Calculated properties

Within DFT (r2SCAN), a (001)-oriented surface of yttrium bismuth iridium oxide (Y₁₇BiIr₆O₃₆) (P1, no. 1) (remark: may be polar) is found to have a surface energy σ of 1.22 J m⁻².